Compound & Symmetry & Theory & Result & experiment \\
\hline
TaVN & P4/nmm & PET-OMat-S (machine-learned potential) & C44 99.05 GPa & - \\
ScAlAs2 & R-3m & MACE-MPA-0 (machine-learned potential) & C44 38.28 GPa; νH 0.285 & - \\
trigonal LiNbO₃ & - & GGA-PBEsol & C44 61.70 GPa; νH 0.258; isotropic aggregate VP 6.637 km/s; transverse sound velocity vt of the polycrystalline aggregate 3.792 km/s; θD from the mean sound velocity 572.8 K & C44 = 60.1 GPa (trigonal, single crystal, 293 K, ultrasonic), Poisson's ratio = 0.25, longitudinal speed of sound = 6570 m/s, or 6.57 km/s, transverse speed of sound = 3600 m/s, or 3.6 km/s (single crystal, quasi-shear wave, about 5 deg from Z axis in Y-Z plane), Debye temperature = 571 K (from elastic constants, niobium-rich crystal) \\
rhombohedral K₅AuSb₂ & R3̄m, rhombohedral & PET-OMat-S (machine-learned potential) & C44 3.58 GPa & - \\
rhombohedral PbCdSeTe & R3m, rhombohedral & PET-OMAD-S (machine-learned potential) & C44 25.43 GPa; νH 0.314 & - \\
tetragonal Co₂FeAl & P4/mmm, tetragonal & EAM (force field) & C44 93.14 GPa & - \\
rhombohedral Al₂CTe & R3m, rhombohedral & GGA-PBE & C44 22.72 GPa & - \\
tetragonal CaFe₂PAs & I4mm, tetragonal & MACE-MPA-0 (machine-learned potential) & C44 62.93 GPa; νH 0.237; isotropic aggregate VP 5.705 km/s; transverse sound velocity vt of the polycrystalline aggregate 3.349 km/s; θD from the mean sound velocity 444.6 K & - \\
trigonal ordered InP₀.₅Sb₀.₅ & P3m1, trigonal & PET-OMat-S (machine-learned potential) & C44 13.44 GPa; νH 0.315; calculated Vickers hardness (empirical relation) 2.817 GPa; isotropic aggregate VP 3.694 km/s; transverse sound velocity vt of the polycrystalline aggregate 1.921 km/s; θD from the mean sound velocity 202.8 K & - \\
rhombohedral MgCdZn₂S₄ & R3m, rhombohedral & PET-OMAD-S (machine-learned potential) & C44 19.81 GPa; νH 0.341; isotropic aggregate VP 5.000 km/s; transverse sound velocity vt of the polycrystalline aggregate 2.453 km/s; θD from the mean sound velocity 295.6 K & - \\
In4AlAs4Sb & I-4 & PET-OMAD-S (machine-learned potential) & C44 33.51 GPa; maximum zone-centre phonon frequency ω_max of the modelled cell 318.7 1/cm & - \\
InGa2AlO6 & R3 & MACE-MPA-0 (machine-learned potential) & C44 72.32 GPa; maximum zone-centre phonon frequency ω_max of the modelled cell 644.2 1/cm; ΔH_mix relative to In₃AlO₆ (R3) and Ga₃AlO₆ (R3) 14.95 meV per atom; νH 0.307; isotropic aggregate VP 7.013 km/s; transverse sound velocity vt of the polycrystalline aggregate 3.704 km/s & - \\